Relaxed structures from a DFT study of these cases:
- MoO2Cl2 adsorbed on a full inhibitor layer of butyltrihydroxysilane (bound by Si(nBu)(OH)3 → SiC4H11O3* + ½ H2; 5.2 per nm²) on bare Mo(110)
- the reaction [C4H11O3Si]H* + MoO2Cl2 → [C4H11O3Si]MoO2Cl* + HCl at a full inhibitor layer of butyltrihydroxysilane (bound by Si(nBu)(OH)3 → SiC4H11O3* + ½ H2; 5.2 per nm²) on bare Mo(110)
- the reaction MoO2Cl2 → MoO2Cl* + Cl* at a full inhibitor layer of butyltrihydroxysilane (bound by Si(nBu)(OH)3 → SiC4H11O3* + ½ H2; 5.2 per nm²) on bare Mo(110)
- MoO2Cl2 adsorbed on a full inhibitor layer of butyltrihydroxysilane (bound by Si(nBu)(OH)3 → SiC4H11O3* + ½ H2; 5.2 per nm²), less one molecule per cell, on bare Mo(110)
- the reaction [C4H10O3Si]H* + MoO2Cl2 → [C4H10O3Si]MoOCl2(OH)* at a full inhibitor layer of butyltrihydroxysilane (bound by Si(nBu)(OH)3 → SiC4H11O3* + ½ H2; 5.2 per nm²), less one molecule per cell, on bare Mo(110)
- the reaction MoO2Cl2 → MoO2Cl2* (between the inhibitors) at a full inhibitor layer of butyltrihydroxysilane (bound by Si(nBu)(OH)3 → SiC4H11O3* + ½ H2; 5.2 per nm²), less one molecule per cell, on bare Mo(110)

They can include metastable forms and reference structures, such as a clean host or a free molecule. Learned potentials proposed many of the starting structures, and made any amorphous part.

A slab (C32Cl2H88Mo89O26Si8, net moment 0.4 μB), relaxed in r2SCAN+rVV10 with the first 44 atoms held:
245
Lattice="12.9631 0 0 -6.1003 11.8623 0 0 0 32.5" pbc="T T F"
Mo 6.482 0 6
Mo 9.15 0.539 6
Mo 11.819 1.078 6
Mo 1.525 1.618 6
Mo 4.194 2.157 6
Mo 6.863 2.696 6
Mo 9.532 3.235 6
Mo -0.762 3.774 6
Mo 1.906 4.314 6
Mo 4.575 4.853 6
Mo 7.244 5.392 6
Mo -3.05 5.931 6
Mo -0.381 6.47 6
Mo 2.288 7.01 6
Mo 4.957 7.549 6
Mo 7.625 8.088 6
Mo -2.669 8.627 6
Mo 0 9.166 6
Mo 2.669 9.706 6
Mo 5.338 10.245 6
Mo -4.957 10.784 6
Mo -2.288 11.323 6
Mo 0 0 8.223
Mo 2.669 0.539 8.223
Mo 5.338 1.078 8.223
Mo 8.007 1.618 8.223
Mo 10.676 2.157 8.223
Mo 0.381 2.696 8.223
Mo 3.05 3.235 8.223
Mo 5.719 3.774 8.223
Mo 8.388 4.314 8.223
Mo -1.906 4.853 8.223
Mo 0.763 5.392 8.223
Mo 3.431 5.931 8.223
Mo 6.1 6.47 8.223
Mo 8.769 7.01 8.223
Mo -1.525 7.549 8.223
Mo 1.144 8.088 8.223
Mo 3.813 8.627 8.223
Mo 6.482 9.166 8.223
Mo -3.813 9.706 8.223
Mo -1.144 10.245 8.223
Mo 1.525 10.784 8.223
Mo 4.194 11.323 8.223
Mo 9.141 0.534 10.434
Mo 11.805 1.071 10.449
Mo 4.198 2.164 10.435
Mo 6.863 2.702 10.424
Mo 1.918 4.336 10.448
Mo 2.298 7.013 10.444
Mo -2.676 8.619 10.448
Mo -0.004 9.152 10.445
Mo -4.967 10.777 10.444
Mo -2.306 11.311 10.436
Mo 1.516 1.616 10.455
Mo 9.532 3.23 10.462
Mo -0.754 3.766 10.456
Mo 4.589 4.875 10.466
Mo 7.254 5.4 10.455
Mo -3.042 5.933 10.455
Mo -0.376 6.469 10.475
Mo 4.958 7.558 10.46
Mo 7.63 8.086 10.457
Mo 2.67 9.708 10.464
Mo 5.338 10.248 10.469
Mo 0.372 11.851 10.455
Mo -0.012 0.026 12.643
Mo 2.64 0.527 12.578
Mo 5.319 1.085 12.559
Mo 7.987 1.613 12.613
Mo 10.654 2.147 12.619
Mo 0.407 2.687 12.586
Mo 3.073 3.232 12.561
Mo 5.741 3.778 12.63
Mo 8.39 4.299 12.604
Mo -1.897 4.826 12.622
Mo 0.824 5.405 12.607
Mo 1.159 8.122 12.621
Mo 3.769 8.606 12.629
Mo 6.462 9.199 12.633
Mo -3.844 9.687 12.633
Mo -1.205 10.212 12.616
Mo 1.469 10.816 12.614
Mo 3.486 5.923 12.675
Mo 6.159 6.505 12.65
Mo 8.801 7.03 12.656
Mo -1.481 7.5 12.661
Mo 4.179 11.327 12.651
O 7.962 1.62 14.702
O 3.197 3.108 14.75
O 5.601 3.77 14.729
O -1.31 10.284 14.674
O 4.226 11.155 14.727
O -0.042 0.086 14.779
O 5.332 1.035 14.829
O -1.91 4.772 14.751
O 3.87 5.702 14.848
O 6.318 6.453 14.775
O -1.105 7.297 14.813
O 1.042 8.401 14.809
O 2.511 0.538 14.881
O 10.509 2.349 14.933
H 4.212 3.262 14.895
O 8.535 4.186 14.899
O 6.282 9.437 14.931
O -3.77 9.702 14.886
H 3.748 9.817 14.939
H 7.784 0.113 15.003
H 5.989 1.736 15.023
H 10.978 3.242 14.983
H 9.292 4.803 15.03
O 0.666 5.337 14.973
H 7.668 6.771 15.012
O 8.662 7.114 14.953
H 0.081 8.024 14.958
O 3.581 8.78 14.99
H -2.81 10.038 14.961
O 1.188 11.096 14.956
H -4.402 11.84 14.987
H 0.123 1.717 15.112
O 0.719 2.526 15.099
H 0.776 4.374 15.119
H 5.773 8.651 15.192
Si 8.938 2.644 15.439
Si 5.403 5.258 15.372
Si -0.906 5.812 15.44
Si 5.698 10.977 15.405
Si -0.399 11.363 15.42
Si 2.261 2.039 15.53
H 3.343 6.221 15.51
Si -3.949 8.406 15.934
Si 2.253 8.442 15.907
H -1.815 8.097 16.018
H 1.694 6.292 16.093
O 2.367 6.892 16.479
O -2.515 8.287 16.68
H 2.377 10.568 17.054
H -1.953 11.529 17.143
H 11.706 1.52 17.165
C 5.601 5.058 17.204
H 6.855 8.644 17.219
C 5.442 11.213 17.236
C -0.872 11.327 17.21
C 2.626 2.112 17.331
C 8.672 2.514 17.26
H 6.686 4.892 17.305
C -1.048 5.726 17.282
H 3.718 2.007 17.403
H 7.577 2.499 17.354
H 2.528 4.284 17.44
C 7.925 8.609 17.412
C 2.098 9.557 17.368
H 4.358 11.165 17.379
H 5.147 4.1 17.494
H -2.123 5.828 17.466
H 9 1.516 17.582
H -0.795 4.701 17.586
H 1.033 9.621 17.608
H -0.834 10.29 17.561
H -4.847 10.743 17.616
H -0.307 7.724 17.713
H 0.174 0.712 17.772
C 12.043 0.689 17.799
H 8.984 4.581 17.818
H 5.46 7.139 17.8
H 5.853 10.4 17.836
H 2.222 1.248 17.869
H 5.753 1.447 17.905
C 2.194 3.412 18.021
H 1.1 3.462 18.05
H 8.105 7.707 18.014
C 5.843 0.404 18.242
H 10.316 3.524 18.234
C 9.224 3.58 18.202
C 5.172 6.151 18.181
C -0.313 6.731 18.176
C -4.579 9.851 18.196
H 6.917 0.217 18.34
H 4.081 6.172 18.26
H 0.733 6.437 18.295
H -3.487 9.855 18.265
H 3.925 9.072 18.454
C 2.852 9.178 18.649
H 2.512 8.201 19.007
C 11.578 0.926 19.234
H 10.492 1.069 19.236
H -0.857 3.037 19.333
H 2.928 11.211 19.327
C 2.747 3.516 19.439
H 3.841 3.569 19.383
H -2.009 7.162 19.404
H 4.099 0.461 19.504
H 6.882 5.967 19.46
C -0.967 6.855 19.547
C 5.172 0.265 19.604
C 8.659 3.449 19.612
H 7.569 3.535 19.556
C 5.79 5.955 19.561
H 6.736 9.777 19.596
C 7.817 9.956 19.609
H 2.42 5.647 19.69
C 2.63 10.234 19.73
H 11.767 0.031 19.833
C -0.707 2.113 19.899
H 5.535 4.953 19.927
H 1.555 10.309 19.927
H -0.851 11.082 19.93
H 0.371 1.948 19.975
H 8.86 2.439 19.988
H 2.526 2.591 19.982
H -0.996 5.868 20.021
H -0.227 8.837 19.986
H -5.01 10.979 19.969
C 2.204 4.709 20.209
H 9.065 5.497 20.205
H 5.624 8.003 20.235
H 1.12 4.635 20.327
H 8.376 7.956 20.275
H 5.671 2.228 20.372
C -0.255 7.848 20.451
C 9.214 4.481 20.582
C 5.353 7.001 20.572
H 0.777 7.542 20.643
C -4.484 8.998 20.59
C 5.761 1.179 20.666
H 10.286 4.343 20.732
H 4.271 6.982 20.712
H -3.417 9.218 20.679
H 6.823 0.971 20.823
H -1.088 2.277 20.908
H 4.456 9.95 20.875
C 3.375 9.976 21.029
H 2.639 4.769 21.208
O 2.386 0.602 21.395
H -0.757 7.95 21.415
H 5.82 6.843 21.546
H 3.078 9.022 21.472
H 5.243 1.057 21.618
H 8.73 4.414 21.557
H 8.033 9.083 21.583
H 3.172 10.759 21.761
O 6.715 11.656 22.267
Mo 1.295 0.572 22.699
Cl 0.872 2.711 23.369
Cl -3.852 11.384 24.475

A slab (C32Cl2H88Mo89O26Si8), relaxed in r2SCAN+rVV10 with the first 44 atoms held:
245
Lattice="12.9631 0 0 -6.1003 11.8623 0 0 0 32.5" pbc="T T F"
Mo 6.482 0 6
Mo 9.15 0.539 6
Mo 11.819 1.078 6
Mo 1.525 1.618 6
Mo 4.194 2.157 6
Mo 6.863 2.696 6
Mo 9.532 3.235 6
Mo -0.762 3.774 6
Mo 1.906 4.314 6
Mo 4.575 4.853 6
Mo 7.244 5.392 6
Mo -3.05 5.931 6
Mo -0.381 6.47 6
Mo 2.288 7.01 6
Mo 4.957 7.549 6
Mo 7.625 8.088 6
Mo -2.669 8.627 6
Mo 0 9.166 6
Mo 2.669 9.706 6
Mo 5.338 10.245 6
Mo -4.957 10.784 6
Mo -2.288 11.323 6
Mo 0 0 8.223
Mo 2.669 0.539 8.223
Mo 5.338 1.078 8.223
Mo 8.007 1.618 8.223
Mo 10.676 2.157 8.223
Mo 0.381 2.696 8.223
Mo 3.05 3.235 8.223
Mo 5.719 3.774 8.223
Mo 8.388 4.314 8.223
Mo -1.906 4.853 8.223
Mo 0.763 5.392 8.223
Mo 3.431 5.931 8.223
Mo 6.1 6.47 8.223
Mo 8.769 7.01 8.223
Mo -1.525 7.549 8.223
Mo 1.144 8.088 8.223
Mo 3.813 8.627 8.223
Mo 6.482 9.166 8.223
Mo -3.813 9.706 8.223
Mo -1.144 10.245 8.223
Mo 1.525 10.784 8.223
Mo 4.194 11.323 8.223
Mo 9.146 0.535 10.442
Mo 11.819 1.071 10.444
Mo 6.863 2.701 10.446
Mo 1.907 4.326 10.438
Mo 9.908 5.921 10.448
Mo 2.294 7.008 10.439
Mo 7.615 8.074 10.425
Mo -0.001 9.158 10.449
Mo -2.28 11.326 10.425
Mo 1.531 1.619 10.457
Mo 4.198 2.163 10.454
Mo 9.529 3.235 10.47
Mo -0.757 3.771 10.453
Mo 4.576 4.854 10.456
Mo 7.241 5.383 10.467
Mo -0.383 6.475 10.474
Mo 4.964 7.551 10.456
Mo -2.676 8.626 10.46
Mo 2.667 9.711 10.463
Mo 5.338 10.25 10.456
Mo -4.947 10.782 10.457
Mo 0.376 11.854 10.471
Mo -3.817 9.693 12.528
Mo 0.003 0.003 12.6
Mo 5.314 1.102 12.583
Mo 8.014 1.609 12.631
Mo 10.687 2.135 12.599
Mo 0.413 2.681 12.607
Mo 3.088 3.26 12.574
Mo -1.886 4.83 12.638
Mo 0.831 5.417 12.599
Mo 3.464 5.915 12.601
Mo 6.071 6.509 12.585
Mo 8.73 6.987 12.63
Mo -1.501 7.52 12.621
Mo 3.763 8.646 12.574
Mo 6.489 9.17 12.603
Mo 1.465 10.821 12.622
Mo 2.641 0.539 12.659
Mo 5.757 3.795 12.708
Mo 8.399 4.294 12.658
Mo 1.146 8.125 12.657
Mo -1.217 10.231 12.677
Mo 4.225 11.317 12.667
O 4.679 6.262 14.588
O 2.462 0.631 14.724
O 8.05 1.581 14.723
O 1.051 8.381 14.73
O -1.333 10.339 14.703
O 5.388 1.08 14.84
O 10.652 2.285 14.809
O 3.196 3.208 14.796
O -1.789 4.798 14.751
O 4.371 11.078 14.794
O 0.715 2.706 14.901
H 11.157 3.133 14.931
O 5.68 3.949 14.858
O 0.716 5.385 14.894
H 4.407 7.153 14.895
O -1.142 7.367 14.907
O 3.642 8.743 14.936
O 6.431 9.303 14.896
H 3.867 9.786 14.913
O 1.213 11.093 14.948
O 6.871 11.833 14.866
H 7.819 0.109 15.002
H 4.18 3.268 14.979
H 0.705 3.683 15.043
O 8.661 4.062 15.035
Cl 8.902 7.247 14.976
H -0.278 7.944 14.954
H 6.061 1.757 15.054
H -5.114 11.796 15.06
H 9.366 4.728 15.181
H 6.142 8.463 15.278
Si 2.181 2.052 15.415
H 1.472 5.831 15.365
Si -0.371 11.39 15.419
Si 9.118 2.509 15.464
Si -0.811 5.84 15.471
Si 5.801 10.761 15.489
Si 5.373 5.237 15.797
Si 2.251 8.415 15.786
H -3.215 10.666 15.845
O 2.414 6.828 16.232
H -2.08 8.19 16.266
O 6.463 6.274 16.42
H 7.746 8.385 16.518
O -3.893 10.439 16.502
H 3.233 4.52 16.704
H 9.636 0.928 17.1
H 2.735 6.626 17.12
H 2.464 10.461 17.067
C 9.328 1.98 17.22
C 4.197 4.716 17.173
O -2.213 8.464 17.191
C -0.747 11.438 17.234
H -1.81 11.718 17.238
C 2.263 1.861 17.255
C -0.872 5.666 17.294
C 2.077 9.464 17.304
C 5.558 10.575 17.316
H 1.951 0.825 17.434
H 1 9.61 17.428
H 3.328 1.881 17.524
H 11.344 2.636 17.455
H 4.565 3.735 17.487
H -0.659 4.612 17.497
H -1.941 5.786 17.504
O 7.956 8.388 17.473
H 5.613 9.493 17.504
H 4.507 10.837 17.48
Si -3.552 9.267 17.596
H -0.739 10.414 17.618
H 6.055 1.541 17.816
H 8.384 1.969 17.757
H -0.031 7.568 17.944
H 0.419 2.741 17.955
C 10.401 2.726 18.007
H 1.785 3.832 18.049
H 10.16 3.793 18.043
Mo 7.535 6.296 18.099
H 7.156 0.241 18.225
C 6.095 0.509 18.185
C 1.487 2.787 18.192
H -5.512 11.097 18.24
H 12.346 0.498 18.328
Cl 7.131 4.015 18.268
O 9.224 6.153 18.319
C -0.106 6.534 18.293
C 4 5.607 18.424
H 0.916 6.156 18.409
H 4.555 6.548 18.352
C 6.387 11.276 18.393
H 2.937 5.884 18.512
H 3.724 8.806 18.585
C 2.644 8.982 18.645
H 2.193 8.024 18.925
C -3.298 9.812 19.343
C 10.591 2.217 19.44
H -2.207 9.881 19.434
H 10.363 1.146 19.474
H -1.816 6.907 19.504
O 6.742 6.898 19.478
H -3.661 10.837 19.479
H 2.807 10.955 19.476
C 5.512 0.452 19.595
H 4.459 0.757 19.556
C -0.806 6.523 19.648
H 11.646 2.304 19.713
C 1.698 2.399 19.652
H 1.261 1.411 19.817
H 2.772 2.279 19.83
H 5.366 4.708 19.834
C 4.313 4.974 19.78
H 6.123 9.674 19.782
C 2.362 9.992 19.754
H 1.282 10.173 19.793
C 5.954 10.758 19.763
H 4.872 10.89 19.845
H 3.751 4.04 19.869
H -0.6 11.27 19.927
H -0.925 5.484 19.975
H 6.264 2.35 20.333
H 8.687 2.869 20.256
H -3.554 7.868 20.271
H 0.011 8.373 20.426
C 9.751 2.958 20.471
H 9.991 4.025 20.467
H 1.551 4.395 20.485
C -3.824 8.911 20.465
H 8.047 8.925 20.483
C 6.267 1.294 20.611
C 1.129 3.399 20.647
H 0.045 3.49 20.554
H 7.31 0.974 20.681
C -0.086 7.323 20.719
C 3.974 5.913 20.927
H 2.923 6.21 20.907
H 4.581 6.818 20.866
H 0.92 6.936 20.897
H -5.26 11.324 20.926
H 12.463 0.604 21.042
C 6.616 11.406 20.969
H 3.923 9.325 21.109
C 2.857 9.56 21.126
H 9.927 2.571 21.478
H 2.332 8.667 21.469
H 5.825 1.205 21.606
H 1.35 3.109 21.676
H -0.622 7.293 21.67
C -3.282 9.313 21.832
H -2.187 9.277 21.806
H 4.167 5.444 21.894
H 2.698 10.345 21.868
H 6.29 10.924 21.893
H -3.546 10.356 22.04
H -3.525 7.373 22.764
C -3.805 8.414 22.944
H 8.067 8.453 22.994
H -3.413 8.704 23.919

A slab (C32Cl2H88Mo89O26Si8, net moment 0.6 μB), relaxed in r2SCAN+rVV10 with the first 44 atoms held:
245
Lattice="12.9631 0 0 -6.1003 11.8623 0 0 0 32.5" pbc="T T F"
Mo 6.482 0 6
Mo 9.15 0.539 6
Mo 11.819 1.078 6
Mo 1.525 1.618 6
Mo 4.194 2.157 6
Mo 6.863 2.696 6
Mo 9.532 3.235 6
Mo -0.762 3.774 6
Mo 1.906 4.314 6
Mo 4.575 4.853 6
Mo 7.244 5.392 6
Mo -3.05 5.931 6
Mo -0.381 6.47 6
Mo 2.288 7.01 6
Mo 4.957 7.549 6
Mo 7.625 8.088 6
Mo -2.669 8.627 6
Mo 0 9.166 6
Mo 2.669 9.706 6
Mo 5.338 10.245 6
Mo -4.957 10.784 6
Mo -2.288 11.323 6
Mo 0 0 8.223
Mo 2.669 0.539 8.223
Mo 5.338 1.078 8.223
Mo 8.007 1.618 8.223
Mo 10.676 2.157 8.223
Mo 0.381 2.696 8.223
Mo 3.05 3.235 8.223
Mo 5.719 3.774 8.223
Mo 8.388 4.314 8.223
Mo -1.906 4.853 8.223
Mo 0.763 5.392 8.223
Mo 3.431 5.931 8.223
Mo 6.1 6.47 8.223
Mo 8.769 7.01 8.223
Mo -1.525 7.549 8.223
Mo 1.144 8.088 8.223
Mo 3.813 8.627 8.223
Mo 6.482 9.166 8.223
Mo -3.813 9.706 8.223
Mo -1.144 10.245 8.223
Mo 1.525 10.784 8.223
Mo 4.194 11.323 8.223
Mo 9.147 0.535 10.442
Mo 11.82 1.071 10.443
Mo 6.863 2.702 10.446
Mo 1.906 4.325 10.437
Mo 9.908 5.921 10.448
Mo 2.293 7.009 10.439
Mo 7.615 8.074 10.426
Mo -0.001 9.16 10.448
Mo -2.28 11.325 10.425
Mo 1.53 1.618 10.456
Mo 4.198 2.162 10.453
Mo 9.53 3.235 10.47
Mo -0.757 3.771 10.453
Mo 4.575 4.854 10.456
Mo 7.24 5.381 10.464
Mo -0.383 6.475 10.474
Mo 4.964 7.55 10.455
Mo -2.675 8.626 10.461
Mo 2.668 9.712 10.462
Mo 5.338 10.251 10.457
Mo -4.947 10.782 10.458
Mo 0.377 11.855 10.471
Mo -3.813 9.692 12.531
Mo 0.007 0.002 12.603
Mo 5.317 1.104 12.582
Mo 8.016 1.61 12.633
Mo 10.69 2.137 12.601
Mo 0.412 2.679 12.607
Mo 3.088 3.258 12.573
Mo -1.888 4.833 12.641
Mo 0.832 5.415 12.597
Mo 3.462 5.916 12.601
Mo 6.069 6.508 12.587
Mo 8.723 6.985 12.625
Mo -1.496 7.519 12.619
Mo 3.762 8.647 12.574
Mo 6.484 9.167 12.603
Mo 1.466 10.824 12.623
Mo 2.64 0.538 12.662
Mo 5.755 3.795 12.707
Mo 8.402 4.298 12.661
Mo 1.145 8.127 12.656
Mo -1.216 10.233 12.679
Mo 4.227 11.319 12.67
O 4.676 6.262 14.569
O 2.471 0.639 14.717
O 8.059 1.586 14.719
O -1.783 4.803 14.745
O 1.053 8.386 14.723
O -1.325 10.346 14.701
O 5.389 1.084 14.834
O 10.653 2.297 14.804
O 3.194 3.213 14.789
O 5.674 3.951 14.847
O 4.38 11.076 14.793
O 0.716 2.704 14.896
H 11.155 3.149 14.928
O 0.722 5.385 14.883
H 4.423 7.157 14.877
O -1.136 7.366 14.903
O 3.64 8.742 14.922
O 6.422 9.291 14.881
H 3.87 9.781 14.909
O 1.219 11.099 14.941
O 6.878 11.821 14.871
H 7.826 0.115 15
H 4.178 3.285 14.975
H 0.703 3.68 15.042
O 8.652 4.066 15.024
Cl 8.917 7.3 14.959
H -0.274 7.945 14.952
H 6.039 1.777 15.063
H -5.113 11.775 15.074
H 9.324 4.754 15.207
H 6.219 8.442 15.302
Si 2.184 2.056 15.415
H 1.477 5.83 15.357
Si -0.363 11.397 15.421
Si 9.121 2.518 15.467
Si -0.803 5.84 15.471
Si 5.805 10.745 15.492
Si 5.382 5.245 15.792
Si 2.253 8.414 15.782
H -3.187 10.669 15.854
O 2.41 6.827 16.221
H -2.065 8.201 16.275
O 6.466 6.296 16.383
H 7.79 8.386 16.535
O -3.867 10.454 16.511
H 3.229 4.541 16.688
H 9.648 0.936 17.096
H 2.742 6.617 17.103
H 2.471 10.459 17.062
C 9.339 1.987 17.22
C 4.193 4.729 17.158
O -2.185 8.486 17.199
C -0.733 11.451 17.235
H -1.795 11.736 17.243
C 2.269 1.865 17.253
C -0.857 5.661 17.29
C 2.081 9.463 17.298
C 5.568 10.552 17.317
H 1.958 0.828 17.431
H 1.004 9.611 17.419
H 3.334 1.886 17.52
H 11.355 2.644 17.458
H 4.554 3.744 17.47
H -0.637 4.607 17.489
H -1.927 5.773 17.504
O 7.986 8.406 17.492
H 5.64 9.471 17.507
H 4.513 10.799 17.482
Si -3.527 9.282 17.611
H -0.727 10.428 17.622
H 6.086 1.552 17.805
H 8.396 1.976 17.759
H -0.025 7.566 17.947
H 0.426 2.746 17.955
C 10.41 2.735 18.007
H 10.166 3.801 18.043
H 1.795 3.833 18.056
Mo 7.544 6.296 18.088
H 7.178 0.245 18.218
C 6.12 0.521 18.179
C 1.494 2.788 18.193
Cl 7.109 4.003 18.233
O 9.245 6.111 18.245
H -5.509 11.098 18.243
H 12.334 0.487 18.323
C -0.096 6.531 18.293
H 4.574 6.55 18.346
C 4.005 5.616 18.412
H 0.928 6.157 18.412
C 6.388 11.267 18.393
H 2.945 5.907 18.501
H 3.722 8.797 18.582
C 2.643 8.979 18.64
H 2.186 8.024 18.919
C 10.593 2.225 19.441
C -3.275 9.824 19.358
H 10.343 1.158 19.479
H -1.818 6.879 19.494
O 6.742 6.89 19.473
H -2.186 9.897 19.459
H -3.646 10.846 19.5
H 2.812 10.953 19.469
C 5.541 0.477 19.591
H 4.493 0.797 19.556
C -0.801 6.512 19.645
H 11.65 2.29 19.713
C 1.701 2.391 19.652
C 2.362 9.991 19.747
H 1.262 1.402 19.808
H 2.774 2.269 19.832
H 3.739 4.042 19.846
H 5.36 4.701 19.817
C 4.308 4.972 19.765
H 6.129 9.667 19.785
H 1.283 10.177 19.785
C 5.956 10.751 19.764
H 4.874 10.88 19.845
H -0.585 11.296 19.926
H -0.905 5.472 19.973
H 8.704 2.934 20.244
H 6.315 2.367 20.326
H -3.531 7.867 20.258
H -0.01 8.374 20.42
C 9.769 2.988 20.469
H 10.041 4.046 20.471
H 1.556 4.38 20.501
C -3.809 8.905 20.463
H 8.061 8.911 20.465
C 6.311 1.311 20.602
H 0.047 3.479 20.554
H 7.353 0.983 20.662
C 1.13 3.385 20.652
C -0.097 7.324 20.716
C 3.974 5.907 20.916
H 2.926 6.217 20.892
H 4.593 6.804 20.864
H 0.912 6.949 20.902
H -5.26 11.319 20.929
H 12.463 0.601 21.038
C 6.616 11.403 20.968
H 3.918 9.311 21.102
C 2.855 9.558 21.12
H 9.925 2.592 21.476
H 2.321 8.672 21.466
H 5.877 1.224 21.6
H 1.344 3.085 21.679
H -0.639 7.292 21.664
C -3.289 9.292 21.842
H -2.193 9.263 21.83
H 4.156 5.428 21.88
H 2.706 10.348 21.859
H 6.286 10.924 21.893
H -3.561 10.331 22.059
H -3.536 7.338 22.743
C -3.821 8.375 22.934
H 8.05 8.41 22.972
H -3.441 8.653 23.918
